Computed values

Crystal & Symmetry & System & Method & Remark & Result \\
\hline
CaCoCuGe$_2$ & I$\bar{4}$m2, #119 & neutral Ge-on-Cu antisite (GeCu), 25-atom cell & vdW-DF-cx & doubtful & net spin magnetic moment per cell 0.690 μ_B \\
Sc2In3GaN6 & P3m1 & Hg substituting for In (site 1 of 3), 1 in 9 & GGA-PBEsol & doubtful & net spin magnetic moment per cell 0.374 μ_B; maximum atom-resolved spin moment 0.040 μ_B \\
Pt$_7$Ni & Fm$\bar{3}$m, #225 & Co-on-Ni substitution (CoNi), 1 in 4 & GGA-PBEsol & doubtful & net spin magnetic moment per cell 9.185 μ_B \\
Al$_2$WO$_6$ & P$\bar{3}$1m, #162 & neutral Al vacancy defect (VAl), 27-atom cell & TM & - & net spin magnetic moment per cell 2.97 μ_B; maximum atom-resolved spin moment 0.332 μ_B \\
RbGd$_2$CuS$_4$ & Cmcm, #63 & P-on-S substitution (PS) (next to 2 Cu), 1 in 16 & r²SCAN & - & net spin magnetic moment per cell 57 μ_B; maximum atom-resolved spin moment 6.996 μ_B \\
Ga$_4$Al$_2$PAs$_5$ & Pm, #6 & neutral Al vacancy defect (VAl) (site 2 of 2), 24-atom cell & AM05 & doubtful: the moment doesn't fit the electron count, so bands are partly filled on this k-mesh & net spin magnetic moment per cell 0.777 μ_B; maximum atom-resolved spin moment 0.193 μ_B \\
chalcopyrite zinc tin arsenide & I$\bar{4}$2d, #122 & Au-on-Sn substitution (AuSn), 10% Au & GGA-PBEsol & doubtful: the moment doesn't fit the electron count, so bands are partly filled on this k-mesh & net spin magnetic moment per cell 0.698 μ_B; maximum atom-resolved spin moment 0.079 μ_B \\
RbUO$_3$ & Pm$\bar{3}$m, #221 & Tl-on-Rb substitution (TlRb), 1 in 7 & LDA+U & - & net spin magnetic moment per cell 7 μ_B; maximum atom-resolved spin moment 0.855 μ_B \\
β-GaSe & P63/mmc & Ta substituting for Se, 1 in 16 & rMS-RPBEl & - & net spin magnetic moment per cell 1 μ_B; maximum atom-resolved spin moment 0.610 μ_B \\
pyrite-type GeN$_2$ & - & Cl-on-Ge substitution (ClGe), 1 in 8 & vdW-DF-C09 & doubtful: the moment doesn't fit the electron count, so bands are partly filled on this k-mesh & net spin magnetic moment per cell 0.775 μ_B; maximum atom-resolved spin moment 0.266 μ_B \\
MgSn$_3$O$_4$ & - & neutral Mg vacancy defect (VMg) in a sheet, 32-atom cell & SCAN+rVV10 & - & net spin magnetic moment per cell 2 μ_B; maximum atom-resolved spin moment 0.288 μ_B \\
CaFeOSe & P2$_1$, #4 & neutral Se vacancy defect (VSe), 32-atom cell & EV93 & - & net spin magnetic moment per cell 0.001 μ_B; maximum atom-resolved spin moment 3.311 μ_B \\
CaInVF6 & P312 & neutral O interstitial, 27-atom cell & HSE & - & net spin magnetic moment per cell 4 μ_B \\
Ba$_3$SrTa$_2$O$_9$ & P$\bar{3}$m1, #164 & Cs-on-Ba substitution (CsBa) (12-fold site), 16.7% Cs & SOGGA & - & net spin magnetic moment per cell 0.995 μ_B; maximum atom-resolved spin moment 0.091 μ_B \\
rock-salt hafnium nitride & - & Gd-on-Hf substitution (GdHf), 1 in 16 & HSE & - & net spin magnetic moment per cell 7.066 μ_B; maximum atom-resolved spin moment 6.849 μ_B \\
Sr$_6$CSeCl$_6$ & P4/mmm, #123 & neutral C-on-Cl antisite (CCl) (site 1 of 3), 28-atom cell & vdW-DF2 & - & net spin magnetic moment per cell 3 μ_B; maximum atom-resolved spin moment 0.694 μ_B \\
cubic perovskite CsFeF$_3$ & - & neutral Cs vacancy defect (VCs), 35-atom cell & HSE & - & net spin magnetic moment per cell 29 μ_B; maximum atom-resolved spin moment 4.276 μ_B \\
Al$_2$S$_3$ (aluminum sulfide) & I4$_1$md, #109 & neutral Al vacancy defect (VAl), 40-atom cell & GGA-PBEsol & - & net spin magnetic moment per cell 1 μ_B; maximum atom-resolved spin moment 0.312 μ_B \\
γ-InSe & R3m & Ta substituting for Se (site 2 of 2), 1 in 14 & LDA & doubtful: the moment doesn't fit the electron count, so bands are partly filled on this k-mesh & net spin magnetic moment per cell 0.600 μ_B; maximum atom-resolved spin moment 0.241 μ_B \\
YFBr$_2$ & - & neutral Y vacancy defect (VY) in a sheet, 36-atom cell & r²SCAN+rVV10 & - & net spin magnetic moment per cell 1 μ_B; maximum atom-resolved spin moment 0.194 μ_B \\
Cu3PSe4 & Pmn21 & Mo substituting for P, 1 in 4 & r²SCAN+rVV10 & - & net spin magnetic moment per cell 1 μ_B; maximum atom-resolved spin moment 0.856 μ_B \\
rock-salt tin selenide & - & Nb-on-Sn substitution (NbSn), 6.25% Nb & PBEsol+SOC & doubtful: the moment doesn't fit the electron count, so bands are partly filled on this k-mesh & net spin magnetic moment per cell 2.152 μ_B; maximum atom-resolved spin moment 1.544 μ_B; highest atom-resolved orbital moment m$_L$ in absolute value 0.228 μ_B \\
W5CrN6 & P3m1 & neutral W vacancy (site 5 of 5), 48-atom cell & GGA-PBEsol & doubtful & net spin magnetic moment per cell 6.062 μ_B \\
Ni$_4$ZnO$_8$ & R$\bar{3}$m, #166 & neutral O vacancy defect (VO) (3-fold site), 26-atom cell & r²SCAN & not the ground state & net spin magnetic moment per cell 6 μ_B; maximum atom-resolved spin moment 1.620 μ_B \\
titanium dioxide-II & - & As-on-O substitution (AsO), 1 in 32 & LDA & - & net spin magnetic moment per cell 1 μ_B; maximum atom-resolved spin moment 0.397 μ_B \\
Al$_2$B$_5$N$_7$ & R3m & Zn incorporated on the B sublattice (site 2 of 5), 5% Zn doping & r²SCAN+D4 & - & net spin magnetic moment per cell 1 μ_B; maximum atom-resolved spin moment 0.193 μ_B \\
chalcopyrite copper aluminum diselenide & I$\bar{4}$2d, #122 & Fe-on-Cu substitution (FeCu), 1 in 8 & GGA-PBEsol & - & net spin magnetic moment per cell 3.002 μ_B; maximum atom-resolved spin moment 2.579 μ_B \\
Hf$_2$TiS$_6$ & - & neutral S vacancy defect (VS) in a sheet, 36-atom cell & r²SCAN & - & net spin magnetic moment per cell 2 μ_B; maximum atom-resolved spin moment 0.634 μ_B \\
MgZrRhAl & F$\bar{4}$3m, #216 & neutral Rh-on-Mg antisite (RhMg), 32-atom cell & r²SCAN & - & net spin magnetic moment per cell 1 μ_B; maximum atom-resolved spin moment 0.450 μ_B \\
SrLa$_2$P$_2$N$_6$ & P$\bar{1}$, #2 & neutral N vacancy defect (VN) (site 3 of 3), 33-atom cell & r²SCAN+D4 & - & net spin magnetic moment per cell 1 μ_B; maximum atom-resolved spin moment 0.126 μ_B \\
ZrGeO4 & C2/c & In substituting for Ge, 1 in 4 & GGA-PBEsol & doubtful: it relaxed to a cell whose proportions differ from the given one's by over 8% & net spin magnetic moment per cell 1 μ_B; maximum atom-resolved spin moment 0.087 μ_B \\
Pb2SeTe & Imma & Sb substituting for Te (site 2 of 2), 12.5% Sb & r²SCAN & doubtful: the moment doesn't fit the electron count, so bands are partly filled on this k-mesh & net spin magnetic moment per cell 0.652 μ_B; maximum atom-resolved spin moment 0.120 μ_B \\